First-principles data

Within rVV10, rhombohedral Cu-Sn-Bi compound CuSnBi (space group R3̄m) (using the NiSnBi cell parameters) is found to have a density of electronic states g(E) within roughly 0.2 eV on either side of the Fermi level of 0.442 states/eV per atom.
Within DFT (LDA), Y3CoZn2 (space group P4/mmm) (remark: doubtful: the average over energy may be far from the value at the Fermi level itself, and can even change the other way) is found to have a density of electronic states g(E) within roughly 0.2 eV on either side of the Fermi level of 0.840 states/eV per atom.